Within HLE17, cubic aluminium phosphide (+3.6% uniaxial strain along [111]) is found to have a calculated smallest direct gap of 3.456 eV. In experiments on unstrained AlP (F-43m), the smallest direct gap is 3.6 eV (298 K).

trigonal GeBi4STe6 (P-3m1) was studied in r2SCAN+rVV10, where its lowest optical phonon at the zone centre (negative if imaginary) equals 13.50 cm⁻¹.

orthorhombic TiMo2Al9 (Fmmm) was studied in DFT-r2SCAN, where its volume equals 15.0 Å³ per atom.

rhombohedral Sn3Si4C3 (R3m) was studied in PET-OMat-S (machine-learned potential), where its shear modulus (Hill average) equals 43.68 GPa, its Young's modulus (Hill average) equals 111.8 GPa, its elastic constant C11 equals 134.0 GPa, its elastic constant C12 equals 41.47 GPa, its elastic constant C13 equals 61.36 GPa and its elastic constant C33 equals 184.3 GPa.